DFT results

We ran r2SCAN on Pr2(I2O6)(IO3)4 in P21/c and found that its electron effective mass m* is 2.80 mₑ.
We ran r²SCAN+rVV10 on TlGeClF₂ in P2₁/m and found that its electron effective mass m* is 1.10 mₑ.